## Ga in place of one Si atom 4.1 Å below the Si-terminated NbSi2(10-12) surface
r²SCAN+rVV10 on rescaled rev-vdW-DF2 geometries results
remark: the same calculation in rev-vdW-DF2 missed its lab check on pure metals
substitution energy (Ga taken from gaseous GaH3 minus 3/2 H2, Si returned to solid Si): -1.05 eV

## Ge in place of one Ru atom 3.9 Å below the stepped Ru(10-15) surface
rev-vdW-DF2 results
remark: this method missed its lab check on pure metals
substitution energy (Ge taken from solid Ge, Ru returned to solid Ru): 0.24 eV

## one titanium atom incorporated on the nickel sublattice of NiSi$_2$ at 0.7 Å below the silicon-terminated (111) face
rev-vdW-DF2 results
remark: this method missed its lab check on pure metals
substitution energy (Ti taken from solid Ti, Ni returned to ferromagnetic solid Ni): 1.03 eV

## substitutional O at a top-layer Si site of the Si-terminated C54-TiSi$_2$(111) surface, c > b > a cell setting, O does not stay on the site when relaxed
RPBE on rescaled rev-vdW-DF2 geometries results
remark: the same calculation in rev-vdW-DF2 missed its lab check on pure metals; the clean surface is partly reconstructed
substitution energy (O taken from gaseous H2O minus H2, Si returned to solid Si): -0.56 eV
segregation energy (from the like site 4.4 Å deep, negative if this site is favored): -2.60 eV

## one Ru atom replacing one Si atom 2.5 Å under the Si-terminated (112) face of WSi$_2$ in its tetragonal form
RPBE on rescaled rev-vdW-DF2 geometries results
remark: the same calculation in rev-vdW-DF2 missed its lab check on pure metals
substitution energy (Ru taken from solid Ru, Si returned to solid Si): 1.75 eV
segregation energy (from the like site 4.4 Å deep, negative if this site is favored): -0.53 eV

## one Ni atom filling a single Si vacancy in the top atomic layer of the Si-terminated (111) facet of CoSi$_2$, Ni displaced from the lattice site after relaxation
r²SCAN+rVV10 on rescaled rev-vdW-DF2 geometries results
remark: the same calculation in rev-vdW-DF2 missed its lab check on pure metals; the thin clean slab is slightly more stable with its upper planes slid
substitution energy (Ni taken from ferromagnetic solid Ni, Si returned to solid Si): 0.48 eV
segregation energy (from the like site 6.1 Å deep, negative if this site is favored): -0.42 eV

## one substitutional aluminum atom on the molybdenum sublattice 1.7 Å below the hexagonal MoSi$_2$(10$\bar{1}$1) surface terminated by silicon, Al displaced from the lattice site after relaxation
BEEF-vdW on rescaled rev-vdW-DF2 geometries results
remark: the same calculation in rev-vdW-DF2 missed its lab check on pure metals
substitution energy (Al taken from solid Al, Mo returned to solid Mo): 1.85 eV
segregation energy (from the like site 4.6 Å deep, negative if this site is favored): -1.10 eV

## Al/Rh-terminated RhAl(110) with one outermost Al atom replaced by Ge
BEEF-vdW on rescaled rev-vdW-DF2 geometries results
remark: the same calculation in rev-vdW-DF2 missed its lab check on pure metals
substitution energy (Ge taken from solid Ge, Al returned to solid Al): 0.36 eV
segregation energy (from the like site 4.3 Å deep, negative if this site is favored): -1.24 eV

## Cl in place of one Mo atom in the top plane of the Mo(111) surface, Cl relaxes off the site
rev-vdW-DF2 results
remark: this method missed its lab check on pure metals; run without spin, though it may be magnetic; metastable, as the impurity lies lower away from the site
substitution energy (Cl taken from gaseous HCl minus ½ H2, Mo returned to solid Mo): -1.27 eV
segregation energy (from the like site 5.2 Å deep, negative if this site is favored): -5.13 eV

## F-doped Cu(100) (one substitutional dopant, site 1.8 Å below the surface)
r²SCAN+rVV10 on rescaled rev-vdW-DF2 geometries results
remark: the same calculation in rev-vdW-DF2 missed its lab check on pure metals; metastable, as the impurity lies over 1 eV lower away from the site
substitution energy (F taken from gaseous HF minus ½ H2, Cu returned to solid Cu): 1.84 eV
segregation energy (from the like site 5.4 Å deep, negative if this site is favored): -0.04 eV

## substitutional S atom in the top layer of W(110), S displaced from the lattice site after relaxation
rev-vdW-DF2 results
remark: this method missed its lab check on pure metals; metastable, as the impurity lies lower away from the site
substitution energy (S taken from gaseous H2S minus H2, W returned to solid W): -1.58 eV
segregation energy (from the like site 4.4 Å deep, negative if this site is favored): -3.66 eV

## Ga substituting for one Si atom at a depth of 0.3 Å in Ni/Si-terminated NiSi(111), indexed with b < a < c
r²SCAN+rVV10 on rescaled rev-vdW-DF2 geometries results
remark: the same calculation in rev-vdW-DF2 missed its lab check on pure metals
substitution energy (Ga taken from gaseous GaH3 minus 3/2 H2, Si returned to solid Si): -1.67 eV
segregation energy (from the like site 4.9 Å deep, negative if this site is favored): -0.35 eV

## P-doped Rh(110) (one substitutional dopant, site 1.2 Å below the surface), P displaced from the lattice site after relaxation
RPBE on rescaled rev-vdW-DF2 geometries results
remark: the same calculation in rev-vdW-DF2 missed its lab check on pure metals
substitution energy (P taken from gaseous PH3 minus 3/2 H2, Rh returned to solid Rh): -1.42 eV
segregation energy (from the like site 5.2 Å deep, negative if this site is favored): -1.31 eV

## N-doped stepped Ir(211) (one dopant atom on the Ir site 0.7 Å below the surface), N displaced from the lattice site after relaxation
BEEF-vdW on rescaled rev-vdW-DF2 geometries results
remark: the same calculation in rev-vdW-DF2 missed its lab check on pure metals; metastable, as the impurity lies over 1 eV lower away from the site
substitution energy (N taken from gaseous NH3 minus 3/2 H2, Ir returned to solid Ir): 2.43 eV
segregation energy (from the like site 4.6 Å deep, negative if this site is favored): -2.11 eV

## Zn in place of one Ir atom 4.4 Å below the Al/Ir-terminated IrAl(110) surface
RPBE on rescaled rev-vdW-DF2 geometries results
remark: the same calculation in rev-vdW-DF2 missed its lab check on pure metals
substitution energy (Zn taken from solid Zn, Ir returned to solid Ir): 1.97 eV

## F in place of one Ru atom 4.2 Å below the Ru/Si-terminated CsCl-type RuSi(110) surface, F relaxes off the site
rev-vdW-DF2 results
remark: this method missed its lab check on pure metals
substitution energy (F taken from gaseous HF minus ½ H2, Ru returned to solid Ru): 3.94 eV

## Mo substituting for one Si atom at a depth of 4.2 Å in Si-terminated TaSi$_2$(10$\bar{1}$2)
RPBE on rescaled rev-vdW-DF2 geometries results
remark: the same calculation in rev-vdW-DF2 missed its lab check on pure metals
substitution energy (Mo taken from solid Mo, Si returned to solid Si): 2.04 eV

## Cl substituting for one Si atom at a depth of 0.6 Å in Co/Si-terminated CoSi(100), Cl displaced from the lattice site after relaxation
RPBE on rescaled rev-vdW-DF2 geometries results
remark: the same calculation in rev-vdW-DF2 missed its lab check on pure metals; the clean slab may be magnetic
substitution energy (Cl taken from gaseous HCl minus ½ H2, Si returned to solid Si): 1.58 eV

## titanium substituting for a single rhodium atom 3.3 Å beneath the silicon-terminated (011) surface of RhSi in the MnP structure, indexed with b < a < c
BEEF-vdW on rescaled rev-vdW-DF2 geometries results
remark: the same calculation in rev-vdW-DF2 missed its lab check on pure metals
substitution energy (Ti taken from solid Ti, Rh returned to solid Rh): 0.84 eV

## Ge in place of one Ni atom in the top plane of the ferromagnetic Ni(100) surface
RPBE on rescaled rev-vdW-DF2 geometries results
remark: the same calculation in rev-vdW-DF2 missed its lab check on pure metals
substitution energy (Ge taken from solid Ge, Ni returned to ferromagnetic solid Ni): -1.48 eV
segregation energy (from the like site 5.2 Å deep, negative if this site is favored): -0.69 eV

## I in place of one Si atom in the top plane of the Si-terminated Mo3Si(110) surface
RPBE on rescaled rev-vdW-DF2 geometries results
remark: the same calculation in rev-vdW-DF2 missed its lab check on pure metals
substitution energy (I taken from gaseous HI minus ½ H2, Si returned to solid Si): 0.39 eV
segregation energy (from the like site 3.2 Å deep, negative if this site is favored): -4.97 eV

## one P atom filling a single Al vacancy in the top atomic layer of the Al-terminated (100) facet of RuAl
r²SCAN+rVV10 on rescaled rev-vdW-DF2 geometries results
remark: the same calculation in rev-vdW-DF2 missed its lab check on pure metals
substitution energy (P taken from gaseous PH3 minus 3/2 H2, Al returned to solid Al): -0.17 eV
segregation energy (from the like site 5.8 Å deep, negative if this site is favored): 0.12 eV

## Mg in place of one Ni atom 4.4 Å below the Ni-terminated δ-Ni2Si(100) surface, axes b < a < c
BEEF-vdW on rescaled rev-vdW-DF2 geometries results
remark: the same calculation in rev-vdW-DF2 missed its lab check on pure metals; the clean slab may be magnetic
substitution energy (Mg taken from solid Mg, Ni returned to ferromagnetic solid Ni): 0.99 eV

## Ti substituting for one Sc atom at a depth of 4.9 Å in Al/Sc-terminated Al$_3$Sc(111)
r²SCAN+rVV10 on rescaled rev-vdW-DF2 geometries results
remark: the same calculation in rev-vdW-DF2 missed its lab check on pure metals
substitution energy (Ti taken from solid Ti, Sc returned to solid Sc): 0.25 eV

## substitutional Zn at a top-layer Al site of the Al-terminated γ-TiAl(110) surface, Miller indices in the 4-atom cell setting
rev-vdW-DF2 results
remark: this method missed its lab check on pure metals
substitution energy (Zn taken from solid Zn, Al returned to solid Al): 0.23 eV
segregation energy (from the like site 5.5 Å deep, negative if this site is favored): -0.17 eV

## N in place of one Al atom 5.7 Å below the Al-terminated NiAl(100) surface, N relaxes off the site
r²SCAN+rVV10 on rescaled rev-vdW-DF2 geometries results
remark: the same calculation in rev-vdW-DF2 missed its lab check on pure metals; the clean slab may be magnetic; run without spin, though it may be magnetic
substitution energy (N taken from gaseous NH3 minus 3/2 H2, Al returned to solid Al): 4.79 eV

## Al-terminated θ-CuAl$_2$(001) with one Cu atom 1.0 Å below the surface replaced by P, P displaced from the lattice site after relaxation
r²SCAN+rVV10 on rescaled rev-vdW-DF2 geometries results
remark: the same calculation in rev-vdW-DF2 missed its lab check on pure metals
substitution energy (P taken from gaseous PH3 minus 3/2 H2, Cu returned to solid Cu): -0.46 eV
segregation energy (from the like site 3.5 Å deep, negative if this site is favored): -1.62 eV

## Pt in place of one Co atom 4.0 Å below the ferromagnetic Co(0001) surface
r²SCAN+rVV10 on rescaled rev-vdW-DF2 geometries results
remark: the same calculation in rev-vdW-DF2 missed its lab check on pure metals
substitution energy (Pt taken from solid Pt, Co returned to ferromagnetic solid Co): -0.20 eV

## Ir on Ta's site in amorphous Ta40W35Si25, mean over sites
PBEsol on r²SCAN geometries results
remark: not checked against measurements; a learned potential made the glass; only 2 sites gave a value
substitution energy (against bulk Ir and bulk Ta): -0.18 eV